Relaxed structures from a DFT study of the reaction SiH3* → SiH2* + H* (further dissociation; following SiH3(NiPr2) → SiH3* + NiPr2*; the grafted Si is bonded to one O of the surface) on bare α-Al2O3(0001)

They can include metastable forms and reference structures, such as a clean host or a free molecule. Learned potentials proposed many of the starting structures, and made any amorphous part.

A slab (Al56C6H17NO84Si), relaxed in r2SCAN+rVV10 with the first 35 atoms held:
165
Lattice="12.5758 0 0 -6.2879 10.891 0 0 0 25" pbc="T T F"
Al 0.001 0 6
Al 8.085 1.556 6
Al 3.594 3.112 6
Al -0.897 4.668 6
Al 7.187 6.224 6
Al 2.696 7.78 6
Al -1.796 9.335 6
O 11.002 0.59 6.137
O 1.299 1.069 6.137
O 3.871 1.453 6.137
O 6.511 2.146 6.137
O 9.383 2.625 6.137
O -0.621 3.009 6.137
O 2.019 3.702 6.137
O 4.892 4.181 6.137
O 7.464 4.565 6.137
O -2.472 5.258 6.137
O 0.401 5.737 6.137
O 2.972 6.121 6.137
O 5.612 6.814 6.137
O -4.091 7.293 6.137
O -1.519 7.677 6.137
O 1.121 8.369 6.137
O 3.994 8.848 6.137
O 6.565 9.233 6.137
O -3.37 9.925 6.137
O -0.498 10.404 6.137
O 2.074 10.789 6.137
Al 5.391 1.038 7.002
Al 0.899 2.594 7.002
Al 8.984 4.149 7.002
Al 4.492 5.705 7.002
Al 0.001 7.261 7.002
Al -4.491 8.817 7.002
Al 3.594 10.373 7.002
Al 2.701 0.52 7.284
Al 10.784 2.083 7.277
Al 6.286 3.637 7.284
Al 1.797 5.184 7.287
Al -2.695 6.741 7.286
Al 5.392 8.289 7.282
Al 0.894 9.851 7.285
O 4.292 0.057 8.288
O 6.818 0.548 8.307
O 9.578 0.925 8.288
O -0.22 1.603 8.282
O 2.302 2.108 8.286
O 5.111 2.481 8.288
O 7.862 3.185 8.269
O 10.379 3.666 8.271
O 0.612 4.04 8.274
O 3.382 4.733 8.278
O 5.883 5.237 8.27
O 8.694 5.606 8.276
O -1.11 6.289 8.274
O 1.399 6.781 8.281
O 4.194 7.175 8.296
O 6.97 7.844 8.272
O -3.085 8.343 8.281
O -0.282 8.714 8.284
O 2.481 9.398 8.298
O 4.996 9.902 8.277
O -4.764 10.269 8.273
Al 8.072 1.607 9.166
Al 3.601 3.115 9.183
Al -0.901 4.671 9.167
Al 7.177 6.226 9.177
Al 2.671 7.761 9.201
Al -1.788 9.326 9.186
Al -6.255 10.88 9.156
Al 3.602 10.366 9.494
Al 5.392 1.025 9.602
Al 0.917 2.597 9.606
Al 8.971 4.183 9.614
Al 4.492 5.7 9.596
Al -0.007 7.245 9.599
Al -4.475 8.805 9.585
O 9.181 2.502 10.429
O -0.622 3.209 10.426
O 7.439 4.777 10.434
O -2.272 5.136 10.447
O 6.584 9.44 10.446
O 11.129 0.476 10.495
O 1.074 0.965 10.491
O 3.876 1.649 10.485
O 6.714 1.995 10.484
O 2.216 3.592 10.451
O 4.713 4.08 10.486
O 0.216 5.623 10.475
O 2.979 6.334 10.49
O 5.78 6.706 10.474
O 8.301 7.197 10.464
O -1.511 7.878 10.485
O 1.288 8.239 10.488
O 3.808 8.824 10.534
O -3.195 9.817 10.488
O -0.662 10.303 10.506
O 8.519 0.05 10.658
Al 10.754 2.155 11.291
Al 2.683 0.533 11.496
Al 6.323 3.631 11.501
Al 1.768 5.134 11.484
Al -2.705 6.696 11.485
Al 5.414 8.266 11.498
Al 0.884 9.814 11.555
Al 6.302 10.862 11.725
Al 8.104 1.605 11.819
Al 3.572 3.095 11.764
Al -0.919 4.632 11.767
Al 7.217 6.185 11.76
Al 2.665 7.725 11.813
Al -1.809 9.324 11.767
Al 3.554 10.302 12.12
O 8.73 5.75 12.547
O 5.15 9.785 12.536
O 2.408 2.009 12.609
O 5.11 2.682 12.621
O 7.74 3.12 12.597
O 10.505 3.507 12.585
O 0.608 4.164 12.575
O 3.182 4.616 12.641
O 6.072 5.105 12.627
O -1.302 6.158 12.629
O 1.541 6.619 12.65
O 4.216 7.331 12.619
O 6.798 7.726 12.62
O -2.915 8.211 12.632
O 2.286 9.263 12.634
O -4.782 10.461 12.631
O -2.196 10.861 12.636
O 6.991 0.457 12.653
O 9.741 1.119 12.681
O -0.457 1.543 12.659
O -0.301 8.897 12.659
Al 5.404 1.029 12.789
Al 4.495 5.675 12.778
Al -0.023 7.236 12.813
Al -4.487 8.795 12.776
Al 0.924 2.615 13.25
Al 8.961 4.188 13.297
Si 11.001 1.572 14.025
H 11.011 0.229 14.618
H 0.515 0.168 14.768
H 2.782 1.194 14.752
H 10.129 2.442 14.823
H -1.37 4.433 14.812
H 8.938 4.29 14.88
H 0.287 5.056 14.851
N 0.196 2.209 14.983
C -0.496 4.571 15.439
C 0.767 0.908 15.531
C 2.292 0.843 15.66
H -3.712 10.686 15.79
C 0.022 3.268 16.03
H 2.118 3.819 16.105
H -0.783 5.236 16.256
H 2.679 1.392 16.515
H 11.579 0.487 16.745
H -0.73 2.898 16.736
C 0.09 0.462 16.823
C 1.303 3.59 16.799
H -5.904 10.323 17.035
H 1.131 4.476 17.412
H 1.629 2.792 17.461
H 0.389 1.069 17.678

A slab (Al56C6H17NO84Si), relaxed in r2SCAN+rVV10 with the first 35 atoms held:
165
Lattice="12.5758 0 0 -6.2879 10.891 0 0 0 25" pbc="T T F"
Al 0.001 0 6
Al 8.085 1.556 6
Al 3.594 3.112 6
Al -0.897 4.668 6
Al 7.187 6.224 6
Al 2.696 7.78 6
Al -1.796 9.335 6
O 11.002 0.59 6.137
O 1.299 1.069 6.137
O 3.871 1.453 6.137
O 6.511 2.146 6.137
O 9.383 2.625 6.137
O -0.621 3.009 6.137
O 2.019 3.702 6.137
O 4.892 4.181 6.137
O 7.464 4.565 6.137
O -2.472 5.258 6.137
O 0.401 5.737 6.137
O 2.972 6.121 6.137
O 5.612 6.814 6.137
O -4.091 7.293 6.137
O -1.519 7.677 6.137
O 1.121 8.369 6.137
O 3.994 8.848 6.137
O 6.565 9.233 6.137
O -3.37 9.925 6.137
O -0.498 10.404 6.137
O 2.074 10.788 6.137
Al 5.39 1.038 7.002
Al 0.899 2.594 7.002
Al 8.984 4.149 7.002
Al 4.492 5.705 7.002
Al 0.001 7.261 7.002
Al -4.49 8.817 7.002
Al 3.594 10.373 7.002
Al 2.7 0.52 7.285
Al 10.784 2.083 7.277
Al 6.286 3.637 7.284
Al 1.797 5.184 7.287
Al -2.695 6.741 7.286
Al 5.392 8.289 7.282
Al 0.894 9.851 7.285
O 4.291 0.058 8.288
O 6.817 0.548 8.306
O 9.579 0.925 8.287
O -0.22 1.604 8.283
O 2.302 2.108 8.286
O 5.111 2.481 8.287
O 7.862 3.184 8.269
O 10.38 3.668 8.271
O 0.612 4.04 8.275
O 3.382 4.733 8.278
O 5.884 5.237 8.269
O 8.695 5.606 8.278
O -1.112 6.289 8.276
O 1.398 6.782 8.28
O 4.194 7.175 8.295
O 6.971 7.844 8.273
O -3.084 8.343 8.282
O -0.284 8.714 8.284
O 2.48 9.397 8.297
O 4.997 9.901 8.277
O -4.765 10.269 8.274
Al 8.074 1.604 9.166
Al 3.601 3.116 9.183
Al -0.901 4.672 9.169
Al 7.177 6.226 9.178
Al 2.672 7.762 9.2
Al -1.789 9.328 9.187
Al -6.256 10.879 9.159
Al 3.601 10.364 9.495
Al 5.392 1.026 9.602
Al 0.917 2.596 9.605
Al 8.97 4.183 9.614
Al 4.492 5.7 9.596
Al -0.008 7.247 9.597
Al -4.475 8.804 9.587
O 9.185 2.506 10.427
O -0.624 3.211 10.429
O 7.439 4.778 10.433
O 11.132 0.473 10.488
O 1.076 0.965 10.493
O 3.877 1.649 10.486
O 6.715 1.997 10.481
O 2.214 3.592 10.451
O 4.714 4.078 10.483
O -2.273 5.128 10.459
O 0.213 5.627 10.475
O 2.978 6.335 10.486
O 5.78 6.706 10.474
O 8.302 7.195 10.465
O -1.512 7.876 10.488
O 1.287 8.24 10.488
O 3.808 8.821 10.532
O 6.586 9.44 10.45
O -3.195 9.817 10.49
O -0.663 10.303 10.505
O 8.516 0.052 10.651
Al 10.756 2.147 11.283
Al 2.684 0.533 11.501
Al 6.324 3.633 11.499
Al 1.769 5.139 11.477
Al -2.706 6.697 11.489
Al 5.415 8.268 11.497
Al 0.884 9.817 11.552
Al 6.301 10.865 11.732
Al 8.102 1.607 11.813
Al 3.575 3.097 11.762
Al -0.923 4.631 11.772
Al 7.219 6.184 11.761
Al 2.668 7.729 11.811
Al -1.81 9.325 11.769
Al 3.555 10.308 12.135
O 8.733 5.745 12.548
O 5.149 9.785 12.537
O 6.989 0.459 12.649
O -0.458 1.554 12.638
O 2.417 2.01 12.614
O 5.113 2.683 12.62
O 7.742 3.122 12.591
O 10.519 3.492 12.63
O 0.606 4.178 12.573
O 3.185 4.622 12.629
O 6.072 5.106 12.626
O -1.302 6.156 12.639
O 1.544 6.622 12.648
O 4.217 7.333 12.619
O 6.8 7.726 12.62
O -2.918 8.211 12.632
O 2.286 9.267 12.633
O -4.783 10.465 12.64
O -2.196 10.861 12.639
O 9.735 1.129 12.66
O -0.3 8.899 12.657
Al 5.403 1.031 12.794
Al 4.497 5.677 12.781
Al -0.021 7.237 12.799
Al -4.488 8.798 12.783
Al 0.922 2.618 13.219
Al 8.95 4.188 13.316
Si 10.977 1.656 14.005
H 11.043 0.307 14.585
H 1.456 4.891 14.74
H 0.572 0.274 14.824
H 10.022 2.424 14.815
N 0.164 2.313 14.945
H 8.851 4.31 14.89
H -1.09 4.792 14.851
H 2.794 1.346 15.002
C 0.713 1.049 15.581
H 2.438 3.676 15.563
C 1.546 4.298 15.653
C 2.207 1.099 15.89
C 0.274 3.479 15.901
C -0.93 4.401 15.858
H 2.526 0.113 16.236
H -1.848 3.912 16.172
H 1.706 4.987 16.485
H -0.753 5.251 16.521
H 11.437 0.75 16.705
H 2.436 1.81 16.686
C -0.063 0.632 16.831
H 0.334 3.058 16.906
H 6.422 10.47 17.039
H 0.247 1.197 17.711
